DFT results

formula & case & method & remark & C_Q (e²qQ/h) of ¹⁷O [MHz] \\
\hline
low-density amorphous InGaZnO4 (5.53 g/cm³) & O atom (bonded to 2 In and 1 Zn; 3.58 Å from the defect) at interstitial H (charge -1; as a hydroxyl; nearest metals In at 2.6 Å, Ga at 2.6 Å, Ga at 3.1 Å, In at 3.3 Å and Ga at 3.4 Å) & HSE06 on r2SCAN geometries & such values missed their lab check; a learned potential made the glass; metals trap two of the electrons, and in HSE06 such forms are almost never as stable as charge +1 & 5.44 \\